With DFT (LDA), we obtain for ScAgF4 [P4/mmm] a ΔHf of -3.08 eV atom⁻¹. Calculations on Cd3PbS4 [Cm] with PBEsol+D3(BJ) (remark: doubtful: it includes the strain energy of another functional's geometry) yield a ΔHf of -0.57 eV atom⁻¹. With N12, we obtain for SnSi3S8 [C2] a ΔHf of -0.56 eV atom⁻¹. Calculations on CdAl7Ir2Ba2 [P2/m] with DFT (r2SCAN) yield a ΔHf of -0.50 eV atom⁻¹. Calculations on GeSb2Se2Te2 [R-3m] with mBEEF yield a ΔHf of 0.10 eV atom⁻¹. With DFT-PBEsol, we obtain for InLa6Ge2 [P-62m] a ΔHf of -0.56 eV atom⁻¹. Calculations on Ni4La2Mg3Ca [C222] with DFT-PBEsol yield a ΔHf of -0.13 eV atom⁻¹. With DFT-PBEsol, we obtain for Ba2BiNbO6 [I4/m] a ΔHf of -2.60 eV atom⁻¹. With hybrid DFT (HSE06), we obtain for BSe [F-43m] (remark: doubtful: it includes the strain energy of another functional's geometry) a ΔHf of 1.03 eV atom⁻¹. With hybrid DFT (HSE06), we obtain for TaNb5 [P-62m] (remark: doubtful: it includes the strain energy of another functional's geometry) a ΔHf of 0.32 eV atom⁻¹. Calculations on Au7Si2 [P-3m1] with PET-OMat-S (machine-learned potential) yield a ΔHf of 0.10 eV atom⁻¹. Calculations on Ti3N2 [R-3c] with DFT-PBEsol yield a ΔHf of -1.66 eV atom⁻¹. With DFT-PBEsol, we obtain for Fe7AlN2 [P4/mmm] a ΔHf of -0.25 eV atom⁻¹. With SevenNet-0 (machine-learned potential), we obtain for NbTi2AlN4 [R3m] a ΔHf of -1.42 eV atom⁻¹. With DFT-PBEsol, we obtain for Cs6H2ClF3 [Cm] a ΔHf of -1.72 eV atom⁻¹. With DFT-PBEsol, we obtain for Sn2AuCo3 [P-3m1] (magnetic ordering: ferromagnetic) (remark: doubtful) a ΔHf of 0.03 eV atom⁻¹. With DFT (r2SCAN), we obtain for NiCuBaF6 [C2] (remark: doubtful: it includes the strain energy of another functional's geometry) a ΔHf of -2.75 eV atom⁻¹. Calculations on Al2Ni3Co3Nb4 [Pm] with AM05 (remark: doubtful: it includes the strain energy of another functional's geometry) yield a ΔHf of -0.34 eV atom⁻¹. Calculations on W2SSeTe2 [P3m1] with revTPSS (remark: doubtful: it includes the strain energy of another functional's geometry) yield a ΔHf of -0.34 eV atom⁻¹. Calculations on Mn2Ba3O5 [Immm] with DFT-PBEsol yield a ΔHf of -2.22 eV atom⁻¹. With DFT-PBEsol, we obtain for GaAlLi2Se2Te2 [P1] a ΔHf of -0.72 eV atom⁻¹. Calculations on Al3Co3Ta2 [P4mm] with DFT (LDA) (remark: doubtful: it includes the strain energy of another functional's geometry) yield a ΔHf of -0.30 eV atom⁻¹. With DFT (r2SCAN), we obtain for InNi2Gd2 [P4/mbm] a ΔHf of -0.45 eV atom⁻¹. Calculations on Ba2Au4CuGe3 [P-4m2] with WC (remark: doubtful: it includes the strain energy of another functional's geometry) yield a ΔHf of -0.50 eV atom⁻¹.